C₂Ge₈PbSi₈Sn in P1, no. 1; PBEsol; mean distance from Pb to its nearest neighbour 2.343 Å
Ru-Sn-Pb compound RuSn₃Pb₅ in Amm2, no. 38; r2SCAN; mean distance from Pb to its nearest neighbour 2.936 Å